a Si vacancy near the interface of SiO2 on 4H-SiC(11-20), 6.8 Å into the 4H-SiC from interface 2, at a site bonded to 4 C by HISS (remark: one site in one model; shallow levels aren't counted; the defect moves or rebonds away from this site) => stable charge state in the p-type limit (EF at the top of the 4H-SiC valence band) 2 e, most stable charge state when EF lies at the CBM of 4H-SiC -3 e